{"formula": "Mg5BaP4", "sg": "P-3m1", "case": "under uniaxial strain of +2.25% in the [1-100] direction", "xc": "DD-r2SCANH", "theoretical bandgap energy [eV]": 1.76}
{"formula": "GaAl3P3Sb", "sg": "Cm", "xc": "HSE", "theoretical bandgap energy [eV]": 1.03}
{"formula": "hexagonal gallium nitride", "xc": "PBEsol+D3", "theoretical bandgap energy [eV]": 1.97, "measured": "band gap = 3.39 eV (2H, 300 K)"}
{"formula": "GaB2", "sg": "P6/mmm", "case": "on the lattice of AlB2", "xc": "rVV10", "theoretical bandgap energy [eV]": 0.00}
{"formula": "Mg5S4Te", "sg": "I-4m2", "case": "-1% biaxial strain in the (001) plane", "xc": "HSE", "theoretical bandgap energy [eV]": 2.45}
{"formula": "ordered CdS0.25Te0.75", "sg": "Cm", "xc": "sX-LDA", "theoretical bandgap energy [eV]": 0.89}
{"formula": "PbAlRe", "sg": "P4/nmm", "xc": "GGA-PBEsol", "theoretical bandgap energy [eV]": 0.00}
{"formula": "zirconium disilicide", "sg": "Cmcm", "xc": "LDA", "theoretical bandgap energy [eV]": 0.00, "measured": "band gap = 0 eV (metallic, no gap)"}
{"formula": "Pd4Y3LaO10", "sg": "Pm", "xc": "HSE", "theoretical bandgap energy [eV]": 2.93}
{"formula": "SnGaYMg", "sg": "Pmmm", "xc": "r²SCAN", "theoretical bandgap energy [eV]": 0.00}
{"formula": "Sc4P3Se", "sg": "I4/mmm", "xc": "GAM", "theoretical bandgap energy [eV]": 0.00}
{"formula": "AuLaS2", "sg": "P21/m", "xc": "HSE", "theoretical bandgap energy [eV]": 2.28}
{"formula": "Mg2NaRbSb2", "sg": "P4mm", "xc": "GGA-PBEsol", "theoretical bandgap energy [eV]": 0.91}
{"formula": "HgBe2MgTe4", "sg": "P-42m", "xc": "DD-RSH-CAM", "theoretical bandgap energy [eV]": 1.85}
{"formula": "Ga2SSeTe", "sg": "Cm", "xc": "DD-RSH-CAM", "theoretical bandgap energy [eV]": 1.78}
{"formula": "hexagonal GeSb4Te7", "sg": "P-3m1", "case": "-0.75% uniaxial strain along [11-20]", "xc": "HSE", "theoretical bandgap energy [eV]": 0.54, "measured": "GeSb4Te7 (amorphous): optical gap = 0.5 eV (film, optical transmission)"}